With HSE, we obtain for S_O in KTlO₂ (space group R3̄m, No. 166) (on 1 of 26 sublattice sites) an energy of substitution of 1.51 eV.
Calculations on Hf substituting for Mo in Nb2TiMoC4 (space group I-4m2) (1 in 4) with OFR2 (remark: doubtful: it includes the strain energy of another functional's geometry) yield an energy of substitution of -2.41 eV.